Computed values

[HSE06] Cr₃AgO₈ (chromium silver oxide) (space group P-1, No. 2), Mn substituting for Cr (6-fold site), 1 in 9: calculated max. energy gap near EF = 2.155 eV, calculated energy gap between occupied and unoccupied states = 2.155 eV, net spin magnetisation per cell = 10 Bohr magnetons, maximum site-projected spin moment = 3.460 Bohr magnetons